PBEsol predicts that ordered LaCuGe₀.₅Sn₀.₅ [P6̄m2] (remark: doubtful: the average over energy may be far from the value at the Fermi level itself, and can even change the other way) has an average DOS within approximately ±0.2 eV of the Fermi level of 0.400 states/eV per atom.
r2SCAN gives BaCaCdAs₂ [Cmc2₁] a V/N of 28.5 Å^3/atom.
rVV10 predicts that Cd₂ScGe [P4/mmm] has an average DOS within approximately ±0.2 eV of the Fermi level of 0.410 states/eV per atom.
r2SCAN+SOC gives Ca₃Zn₂Ga [P4/mmm] (-0.5% biaxial strain in the (100) plane) a V/N of 24.2 Å^3/atom.
r2SCAN predicts that Na₂H₄O₂BrI [Pmm2] has a mass density of 2.757 g cm⁻³, an average nearest-neighbor distance of 1.561 angstrom, a lattice parameter a of 4.403 angstrom, a cell parameter along the b axis of 7.015 angstrom, a lattice constant c of 5.631 angstrom and an average nearest-neighbor distance around Na (CN = 2) of 2.372 angstrom.
PBEsol gives Hf₄Cr [I4/m] (at 6 GPa) (remark: without LO-TO splitting) a maximum zone-center phonon frequency (no LO-TO splitting) of 231 cm^-1.
AM05 predicts that ordered GaAs₀.₈Sb₀.₂ [I4̄m2] has an enthalpy of formation of -0.27 eV per atom.
GW (G0W0 from r2SCAN) gives BeHg₂ZnTe₄ [R3m] a theoretical E_gap of 0.85 eV.
DD-RSH-CAM gives CaTiN2 [Pmmn] a theoretical E_gap of 2.03 eV.
PBEsol predicts that Nb₃TiRh₂ [P4mm] (on the lattice of Hf3TiRh2) (remark: without LO-TO splitting) has a maximum zone-center phonon frequency (no LO-TO splitting) of 212 cm^-1.
r2SCAN+D3(BJ) predicts that KSr₂O₆I [R3̄] has an average electronic part of the relative permittivity of 3.077, a mean long-wavelength refractive index of 1.754 and a linear birefringence (e-ray index minus o-ray index) of 0.008.
r2SCAN+SOC gives ZnAl2SeTe3 [P1] (-0.75% uniaxial strain along [001]) a V/N of 29.3 Å^3/atom.
r2SCAN gives BaSbO₃ [R3̄] a conduction-band effective mass of 0.29 m₀.
r2SCAN predicts that Zr₂PtPd [Cmmm] has a V/N of 18.4 Å^3/atom.
PET-MAD-S 1.6 (machine-learned potential) gives ordered Cs₀.₅Rb₀.₅CaAs [P4mm] an enthalpy of formation of -1.05 eV per atom.
r2SCAN gives YAuF6 [R-3] (remark: doubtful: it relaxed to a cell whose proportions differ from the given one's by over 8%) a V/N of 15.9 Å^3/atom.